crystal & space group & system & theory & remark & result & measured \\
\hline
RuCo$_{3}$ & P$\bar{6}$m2 & - & DFT (LDA) & - & net spin moment 0.91 μ_B/atom & - \\
CaBi$_{4}$O$_{6}$Br$_{2}$ & I4/mmm & - & rVV10 & - & lowest zone-center optical phonon frequency (negative if imaginary) 23.61 cm^-1 & - \\
MgCd$_{3}$Se$_{4}$ & C2/m & +2% uniaxial strain along [100] & DFT-HSE06 & - & calculated minimum vertical band gap 0.864 eV; ΔE vs. the undeformed cell 2.245 meV atom⁻¹; axial stress under uniaxial loading (tensile positive) 1.734 GPa & - \\
Ta$_{4}$RhIn & I422 & - & DFT-HSE06 & - & mean atomic volume 18.0 Å³ per atom & - \\
CdZn4S2Se3 & Imm2 & -1% biaxial strain in the (100) plane & PET-OMat-S (machine-learned potential) & - & mean atomic volume 23.1 Å³ per atom & - \\
Rb$_{2}$ZnHgF$_{6}$ & Fm$\bar{3}$m & - & GW (G0W0@HSE06) & - & calculated bandgap energy 5.36 eV & - \\
ScVB$_{2}$O$_{6}$ & R$\bar{3}$ & - & Hartree-Fock & - & net spin moment 0.20 μ_B/atom & - \\
Rb$_{2}$SrZn$_{2}$S$_{4}$ & C2/m & on the lattice of Cs2SrZn2S4 & RS-DDH & - & calculated bandgap energy 3.82 eV & - \\
CoPt$_{2}$Cu$_{3}$ & Pmmm & +1.5% biaxial strain in the (001) plane & r2SCAN-L & - & net spin moment 0.40 μ_B/atom & - \\
PbHg$_{3}$S$_{4}$ & P$\bar{4}$3m & - & MACE-MPA-0 (machine-learned potential) & - & G$_{H}$ 2.97 GPa; Young's modulus (Voigt–Reuss–Hill average) 8.69 GPa; elastic stiffness coefficient c$_{11}$ 46.12 GPa; elastic stiffness coefficient c$_{12}$ 35.20 GPa; elastic stiffness coefficient c$_{44}$ 1.93 GPa; Poisson's ratio from the Hill-averaged bulk and shear moduli 0.463 & - \\
BiN$_{2}$F$_{5}$ & Immm & - & DFT (LDA) & doubtful & hole eff. mass (directional harmonic avg.) 7.945 m₀ & - \\
Cu$_{4}$FeSi$_{2}$S$_{7}$ & C2 & - & DFT-HSE06 & not the ground state & formation energy from the elements -0.65 eV atom⁻¹ & - \\
In$_{2}$Ga$_{3}$As$_{5}$ & Imm2 & - & GFN1-xTB (tight binding) & - & mean atomic volume 24.6 Å³ per atom & - \\
WMoGeSi$_{3}$ & P4mm & +0.75% biaxial strain in the (001) plane & PET-MAD-S 1.6 (machine-learned potential) & - & mean atomic volume 13.9 Å³ per atom & - \\
ZnSb2Te & R3m & - & r2SCAN+D3(BJ) & - & lowest zone-center optical phonon frequency (negative if imaginary) 36.75 cm^-1 & - \\
cubic KTaO$_{3}$ & - & started as Pm-3m & WC & - & Poisson's ratio from the Hill-averaged bulk and shear moduli 0.238; aggregate compressional wave velocity V$_{P}$ 7.304 km/s; polycrystalline shear wave velocity 4.281 km/s; Debye temperature from elastic constants 605.4 K & Poisson's ratio = 0.27, Debye temperature = 594 K (cubic perovskite, from elastic constants, low-temperature limit) \\